DFT results

We ran PBE+D3(BJ) on Mn₂Sb₂Te₅ (space group P-3m1) (uniaxial [11-20] strain of +0.75%) and found that its mean lateral strain ε_lat is -0.217 %. When h-BN (space group P63/mmc) (-1% uniaxial strain along [1-100]) is calculated with rev-vdW-DF2, the mean lateral strain ε_lat is 0.085 %. We ran GGA-PBEsol on Fe₂SbTe (space group P-6m2) (uniaxial [0001] strain of +0.8%) and found that its mean lateral strain ε_lat is -0.256 %. We ran GGA-PBEsol on CsLaNb2O7 (space group P4/mmm) (+1.5% uniaxial strain along [001]) and found that its mean lateral strain ε_lat is -0.265 %. When EuNb₂O₆ (space group P4/mmm) (uniaxial [001] strain of -2%) is calculated with GGA-PBEsol, the mean lateral strain ε_lat is 0.528 %. We ran GGA-PBEsol on TiWCr₂C₂ (space group P4mm) (uniaxial [110] strain of -0.75%) and found that its mean lateral strain ε_lat is 0.142 %. We ran DFT-LDA on Co₂MoVP₄ (space group P-6m2) (uniaxial [0001] strain of +3%) and found that its mean lateral strain ε_lat is -0.991 %.